Calculated properties

According to r2SCAN+rVV10, the etch step (*CH2)(*O)2SiF + H(g) → (*CH2)(*O)SiF• + *OH (H• breaking the Si-O back bond, from the O side; CH2 in place of one of the site's O neighbours) on single-silanol-terminated (101) surface of α-cristobalite SiO$_{2}$ with a hydroxyl density of 4.9 nm⁻² (in-plane cell area of 1.63 nm²) has a length of the new O-H bond in the product of 0.97 Å.